First-principles data

HSEsol predicts that Zr3Au2In (space group P4/mmm) has a DOS near EF (about ±0.2 eV) of 0.734 states/eV per atom. WC predicts that Fe2P-type GePd2 (remark: doubtful: it includes the strain energy of another functional's geometry) has a formation energy of -0.57 eV/atom.